When Rb3Co2Cl8 (R-3m) is calculated with r2SCAN+U+rVV10, the total magnetic moment per atom is 0.00 μB/atom.
We ran DFT (r2SCAN) on Ce2MnCoSb2O2 (#6) and found that its total magnetic moment per atom is 0.00 μB/atom.